First-principles data

Q: What does r2SCAN+rVV10 give for Ir2NiAg2Cu7 (Pmm2, no. 25)?
A: The density of states within about 0.4 eV of the Fermi level is 0.646 states/eV per atom.